First-principles data

At the r²SCAN level, Nb2Co3Zn2 (R-3m) (nonmagnetic calculation) shows a N(E) within ~0.4 eV of E_F of 0.589 states/eV per atom and an E − E(FM start) of 91.76 meV per Co atom. At the v2-sregTM level, HfTiTe4 (Imma) shows a N(E) within ~0.4 eV of E_F of 0.381 states/eV per atom. According to r2SCAN+D3(BJ), MnO4 (P2/m) (spins alternating (001) planes) has a N(E) within ~0.4 eV of E_F of 0.467 states/eV per atom and a maximum site-projected spin moment of 2.366 Bohr magnetons. At the r2SCAN+rVV10 level, Ge3Sc2Se3Te3 (R3m) (pressurized to 1 GPa) shows a N(E) within ~0.4 eV of E_F of 0.207 states/eV per atom.